Computed values

Calculations on trigonal Al3AsInSb3 [#156] with PET-OMat-S (machine-learned potential) yield an isotropic shear modulus μ (Hill approximation) of 24.95 GPa, a polycrystalline Young's modulus (Hill) of 63.74 GPa, a C11 of 80.62 GPa, a C12 of 33.14 GPa, a C13 of 26.04 GPa and a C33 of 98.37 GPa.

With PET-OMat-S+D3(BJ) (machine-learned potential), we obtain for tetragonal Br2Cl4Cs2Te [#139] an isotropic shear modulus μ (Hill approximation) of 7.15 GPa, a polycrystalline Young's modulus (Hill) of 17.92 GPa, a C11 of 20.72 GPa, a C12 of 6.24 GPa, a C13 of 9.17 GPa and a C33 of 17.99 GPa.